First-principles data

When Hg₃Ta₂(SO₄)F₁₀ (space group #43) is calculated with r²SCAN+rVV10, the volume is 15.6 Å³/atom.